Computed values

formula  system  functional  remark  result
monoclinic HfO2(-111) with hydroxyl coverages of 2.3 OH/nm² (terminal) and 2.3 OH/nm² (bridging)  reaction O-Hf(OtBu)3* + H2O → O-Hf(OH)(OtBu)2* + tBuOH (co-reactant's ligand exchange; following O-H* + Hf(OtBu)4 → O-Hf(OtBu)3* + tBuOH; the grafted Hf is bonded to two O of the surface), 1.31 nm² surface cell  rev-vdW-DF2//r2SCAN+rVV10  r2SCAN+rVV10 missed its lab check on barriers; a higher saddle may lie on the way; the barrier may be largely the molecule's release from another site; the saddle may be that of another motion  activation energy with respect to the adsorbed reactant 1.31 eV; energy of the transition state above the separated reactants 0.12 eV; Ea,rev (from adsorbed products) 1.47 eV
α-cristobalite SiO2(101) with 4.9 single silanols per nm²  band of the antisymmetric N-C stretch of CH3 bonded to N (mixed with the rock of CH3 bonded to N; the higher in wavenumber of 2 such; 2 modes per cell) at the reacting site after the step O-Mo(NMe2)3* → O-MoH(NMe2)2* + MeN=CH2 (earlier: Mo(NMe2)4 binds at O-H and loses NMe2 as HNMe2), 1.6 nm² cell  DFT-PBEsol  not checked against measurements; the product may have lower forms  IR band intensity per simulation cell (electric field along the surface normal) 12 km/mol